First-principles data

Cs2PoBr6 (space group Fm-3m), neutral missing Br atom (v_Br), simulation box of 36 atoms by DFT (r2SCAN) => total spin moment ms of the cell 1 μB, maximum site-projected spin moment 0.370 μB
InAu7Ge2 (space group I4/mmm) by DFT (PBEsol) => incompressibility 119 GPa
HfCoSi (100) (space group I4/mmm), slab thickness = 7.4 Å by hybrid DFT (HSE06) (remark: doubtful: it includes the strain energy of another functional's geometry) => surface formation energy 2.63 J/m²
Mo3Te4 (space group R-3), Mo-site Cd (Cd_Mo), site fraction 1/12 by DFT (PBEsol) => ΔE_sub 1.46 eV
Cu2In (space group Fd-3m), In-site Cd (Cd_In), site fraction 1/8 by vdW-DF2 (remark: doubtful) => density of states N(E) averaged over approximately EF ± 0.4 eV 0.336 states/eV per atom
Sr2ZnNAs (space group P2_1/m) by LDA+U => calculated E_gap 0.70 eV
BaCo2P2O8 (space group R-3), neutral missing O atom (v_O) (4-fold site), simulation box of 52 atoms by DFT (PBEsol) => density of states N(E) averaged over approximately EF ± 0.4 eV 0.299 states/eV per atom, spin polarization ratio near the Fermi energy -98.40 %, total spin moment ms of the cell 24 μB, maximum site-projected spin moment 2.570 μB
CoNi3Cu2Al6 (space group P4mm) by PET-OMat-S (machine-learned potential) => incompressibility 144 GPa